Computed values

At the ωB97M-V//ωB97X-D3(BJ) level, the gas-phase dissociation CoCp(CO)2⁺ → Co(CO)2⁺ + Cp (remark: not checked against measurements; unsure, as CCSD(T) disagrees; the double hybrid and the other functionals disagree; may be wrong, to judge by measurements) shows a D(0 K) of 3.13 eV. At the ωB97M-V//ωB97X-D3(BJ) level, the reaction ZnCl⁻(g) → Zn(g) + Cl⁻(g) (remark: not checked against measurements) shows a D(0 K) of 0.69 eV. At the ωB97M-V//ωB97X-D3(BJ) level, the gas-phase dissociation SiMe2F⁺ → SiMeF + CH3⁺ (remark: not checked against measurements) shows a D(0 K) of 5.35 eV. At the ωB97M-V//ωB97X-D3(BJ) level, the gas-phase dissociation CClBr2⁻ → CBr2 + Cl⁻ (remark: not checked against measurements) shows a D(0 K) of 1.58 eV. According to ωB97M-V//ωB97X-D3(BJ), gas-phase elimination of an atomic chlorine anion from ScCl3(NH3)⁻ to leave ScCl2(NH3) (remark: not checked against measurements) has a D(0 K) of 2.38 eV. According to ωB97M-V//ωB97X-D3(BJ), the gas-phase dissociation LaBr2⁻ → LaBr + Br⁻ (remark: not checked against measurements; a ground state's spin is unsure; spin-contaminated) has a D(0 K) of 2.64 eV. At the ωB97M-V//ωB97X-D3(BJ) level, the unimolecular dissociation pathway SiH3(OCH2CF3)⁻ → OCH2CF3⁻ + SiH3 in vacuum (remark: not checked against measurements; the ion is at best metastable) shows a D(0 K) of 1.60 eV. At the ωB97M-V//ωB97X-D3(BJ) level, gas-phase elimination of an atomic oxygen anion from CrO2I2⁻ to leave CrOI2 (remark: not checked against measurements; unsure, as CCSD(T) disagrees; the double hybrid and the other functionals disagree) shows a D(0 K) of 6.37 eV.